DFT results

crystal  symmetry  system  functional  remark  result
hexagonal ZnWN2  P63mc  -  PET-OMat-S (machine-learned potential)  -  VRH shear modulus G 126.8 GPa; VRH-averaged elastic modulus E 326.1 GPa; elastic stiffness c11 486.0 GPa; elastic stiffness c12 141.8 GPa; elastic stiffness c13 100.7 GPa; elastic stiffness c33 631.7 GPa
GaBiO4  Cmmm  +2.25% shear strain between [100] and [001]  MACE-MPA-0 (machine-learned potential)  without LO-TO splitting  highest optical phonon frequency at Γ 601 cm⁻¹
tetragonal ScHf4  I4/m  -  TM  -  density of states N(E) averaged over approximately EF ± 0.4 eV 1.391 states/eV per atom
tetragonal GaAl2BN4  I-4  at 8 GPa  M05  -  theoretical band-gap energy 5.19 eV